Calculated properties

| compound | space group | method | hyperbolic bandwidth [eV] | C* value in CIELAB colour space | perceptual lightness L* | colour coordinate a* | b* color value (+ yellow, − blue) | lowest plasma energy ħω_p over all polarisations [eV] |
|---|---|---|---|---|---|---|---|---|
| TiVGeC | P-3m1 | r²SCAN | 0.00 | 3 | 74 | 3 | 0.0 | 2.89 |
| Zr<sub>5</sub>GeSb<sub>3</sub> | P6<sub>3</sub>/mcm | r²SCAN | 0.00 | 7 | 76 | 3 | 6 | 2.47 |
| Tb2InGe2 | P4/mbm | r²SCAN | 0.00 | 5 | 78 | 5 | -1 | 3.40 |
| NdGeSi | Imma | r²SCAN | 0.00 | 4 | 81 | 1 | 4 | 4.01 |